DFT results

Formula, Symmetry, System, Theory, Remark, Substitution energy [eV]
In2SnS5, #1, "Se_S (site 2 of 5), 1 in 20", PET-OMAD-S+D3(BJ) (machine-learned potential), -, 0.27
TiZnIn2, #123, "Cu_Zn, 1 in 8", DFT-r2SCAN, -, -0.08
Cr2Co3Ni3, #47, "Ag_Ni (next to 6 Co, 4 Cr and 2 Ni), 1 in 12", DFT-r2SCAN, "doubtful: the cells may be in different spin or electronic states, so their differences needn't come from the stated change", 0.81
orthorhombic ZnSiN2, #33, "Mn_Si, 1 in 8", DFT-r2SCAN, -, 3.72